1. Cd2MgS3 (Cm), neutral vacancy on the cadmium sublattice (V_{Cd}) (site 4 of 4), 36-atom supercell, elemental reference states: AM05 (remark: doubtful: it includes the strain energy of another functional's geometry) E_form 4.3 eV
2. Au2SbTe (11-20) surface (R-3m), thickness t = 4.0 Å: DFT-r2SCAN (remark: doubtful) mean density of states in a window of roughly ±0.2 eV centred on E_F 0.376 states/eV per atom
3. Pt2Th (001) surface (I4/mmm), thickness t = 21.5 Å: SOGGA mean density of states in a window of roughly ±0.2 eV centred on E_F 0.327 states/eV per atom
4. Fe2NiSe4, (001) film, roughly 10 Å in thickness, outermost Se sites occupied by S: PBEsol+DMFT maximum dynamically screened moment of a d shell in the paramagnetic state 1.753 Bohr magnetons, instantaneous d-shell moment (maximum over sites) 2.337 Bohr magnetons, mass enhancement m*/m 2.522
5. L12 Rh3Ti (111) surface, thickness t = 8.8 Å: MS-PBEl electron work function 4.6 eV
6. GaCoFeTi (F-43m), neutral vacancy on the iron sublattice (V_{Fe}), 32-atom supercell, elemental reference states: DFT-HSE06 (remark: doubtful: it includes the strain energy of another functional's geometry) E_form 1.0 eV
7. Co3Ge4 (C2/m): DFT (LDA) (remark: doubtful: it includes the strain energy of another functional's geometry) heat of formation -0.3 eV/atom
8. CuAuPt2 (11-20) surface (P6_3/mmc), thickness t = 6.9 Å: DFT-HSE06 (remark: doubtful) electron work function 4.8 eV
9. Ti5Sb (Cmmm): DFT-r2SCAN cell volume per atom 18 Å³/atom
10. AsSe2 (C2/m): HSE06+D3 cell volume per atom 25 Å³/atom
11. IrFe4, (110) film, thickness ≈ 9 Å, indexed as {310} in the underlying cubic cell, Mo substituted for the outermost Fe: DFT-r2SCAN magnetic moment per atom 1.7 Bohr magnetons per atom
12. IrRu3Hf4 (100) surface (I4/mmm), thickness t = 9.1 Å: DFT-PBEsol mean density of states in a window of roughly ±0.2 eV centred on E_F 0.539 states/eV per atom
13. AlCdAgTe3 (010) surface (Cm), thickness t = 4.4 Å: DFT-HSE06 nearest-neighbor distance averaged over all atoms 2.617 Å, slab thickness between the outermost nuclei 2.924 Å, minimum interatomic distance 2.535 Å
14. HfScBa2O6 (Fm-3m), neutral vacancy on the oxygen sublattice (V_{O}), supercell size: 30 atoms: DFT-r2SCAN mean outward relaxation of the nearest neighbours around the defect 0.157 Å, maximum change in position of a host atom 0.289 Å
15. Ga3Al5As8 (Pm), neutral As-on-Ga antisite (site 2 of 3), 64-atom cell: DFT-HSE06 calculated max. energy gap near E_F 0.972 eV, calculated energy gap between occupied and unoccupied states 0.972 eV
16. Y3PBi2 (P-3m1): DFT-PBEsol calculated energy band gap 0.0 eV